[rev-vdW-DF2] single Si atom adsorbed on clean GaN(10-10) (remark: the same calculation in r2SCAN+rVV10 missed its lab check on barriers; the adatom is metastable, as it's lower once it enters or rearranges the surface): ΔE_hop, easy direction = 0.412 eV, ΔE_hop, second easiest direction = 2.085 eV
[PBEsol + a Boltzmann size-effect model] CaCu4In intermetallic in F-43m, no. 216, single-crystalline, specularity parameter p = 0, average over crystal orientations (remark: not checked against measurements; its bulk resistivity comes from a calculation that missed its lab check): electrical resistivity at T = 295 K for a square cross-section interconnect line with 5 nm width = 37.4 μΩ cm, electrical resistivity at T = 295 K for a square cross-section interconnect line with 10 nm width = 25.2 μΩ cm, electrical resistivity at T = 295 K for a square cross-section interconnect line with 20 nm width = 19.0 μΩ cm, electrical resistivity at T = 295 K for a square cross-section interconnect line with 50 nm width = 15.4 μΩ cm
[ωB97M-V//ωB97X-D3(BJ)] gas-phase dissociation SnCl4(NMe3)⁺ (in loosely held pieces) → SnCl3(NMe3)⁺ + Cl (remark: not checked against measurements): dissociation energy D_0 = 1.67 eV
[r²SCAN+rVV10] CF2 on chlorinated r-TiO2(110) with terminal and bridging Cl densities of 2.6 and 2.6 nm⁻², undissociated, 0.87 molecules/nm² (remark: the gap nearly closes, so it's sensitive to the cell and method; a bond of the surface opens): adsorption-induced deformation energy of the surface = 4.96 eV, energy cost of distorting the adsorbate from its free geometry to its adsorbed geometry = 0.11 eV, E_int between the deformed adsorbate and surface = -6.60 eV, nonlocal dispersion contribution to the adsorption energy = -0.18 eV, ΔE_ZPE on adsorption = 0.16 eV, highest adsorbate harmonic frequency = 1774 1/cm
[scalar-relativistic r²SCAN] single gas-phase pair of neutral Br and Rb atoms, lowest unrestricted SCF solution located: total spin squared ⟨S²⟩ at an interatomic distance of 1.3 Å = 0.00, total spin squared ⟨S²⟩ at an interatomic distance of 1.4 Å = 0.00, total spin squared ⟨S²⟩ at an interatomic distance of 1.5 Å = 2.00, total spin squared ⟨S²⟩ at an interatomic distance of 1.6 Å = 2.00, total spin squared ⟨S²⟩ at an interatomic distance of 1.8 Å = 0.00, total spin squared ⟨S²⟩ at an interatomic distance of 2 Å = 0.00
[HISS] V_O near the m-ZrO2(001)/a-SiO2 interface, 4.9 Å from interface 1 in a-SiO2, coordinated by 2 Si (remark: one site in one model; shallow levels aren't counted): stable charge state with the Fermi level at the VBM of monoclinic ZrO2 = 2 e, thermodynamically stable charge q with E_F at E_C of monoclinic ZrO2 = 0.00 e
[PBEsol] Hf0.5Zr0.5O2 (polar orthorhombic, No. 29) doped with Ta on 6.25% of cation sites and N on 3.12% of anion sites, fully relaxed, one Hf15Zr15Ta2O62N2 special quasirandom structure (SQS), single-domain, x_1 along the long axis and x_3 along P, with P referenced to fluorite (remark: not checked against measurements): C44 = 86 GPa, C55 = 88 GPa, C66 = 127 GPa
[RPBE on r²SCAN geometries] titanium carbide TiC in Fm-3m, no. 225, vacancy-assisted Si migration, C sublattice, paired with V_C, rich limits at the elemental references or the onset of spontaneous vacancy formation, other compounds not considered (remark: the same calculation in r2SCAN missed its lab check; diffusion in real samples may be far faster): activation energy of diffusion with equilibrium vacancies, Ti-rich = 1.83 eV, activation energy of diffusion with equilibrium vacancies, C-rich = 2.33 eV
[transition-state theory on ωB97M-V//r²SCAN+rVV10] a-Al2O3 (7.2 OH/nm²), reaction O-[C3H7Cl2Si]* + MoO2Cl2 → O-MoOCl2(O[C3H7Cl2Si])* at a full inhibitor layer of trichloro(propyl)silane (bound by Si(nPr)Cl3 + H* → SiC3H7Cl2* + HCl; 2.7 per nm²), less one molecule per cell,, supercell area 1.11 nm², p_gas = 10 Pa (remark: not checked against measurements; from a constrained structure, not a true saddle; one patch of a glass that a learned potential made; the slab has a lower form; with estimated vibrations): log10 of the surface reaction rate constant relative to the adsorbed state, k in s⁻¹, T = 400 °C = 5.2
[ωB97M-V//ωB97X-D3(BJ)] gas-phase reaction SnO(OH)2⁻ → Sn(OH)2⁻ + O (remark: not checked against measurements): dissociation energy D_0 = 3.98 eV
[RPBE//rev-vdW-DF2] the reaction MoH2(EtCp)2* + O* → MoH2(cyclo[C(CH2CH2)CHCHCHCH])(EtCp)* + OH* on Mo(110): transition-state energy relative to the separately adsorbed reactants = 2.55 eV
[PBEsol on rescaled r²SCAN geometries (VASP)] gallium arsenide GaAs in F-43m, no. 216, Bi replacing As at the coherent twin interface with (111) twin plane, rotational twin, 0 charge state, energy at its bulk site set to zero (remark: not checked against measurements): relative energy of the site with local hexagonal stacking 1.2 Å from the fault midplane on the cation-face side = -0.025 eV, relative energy of the site in a cubic-stacked layer 2.1 Å from the fault centre towards the anion-terminated face = -0.006 eV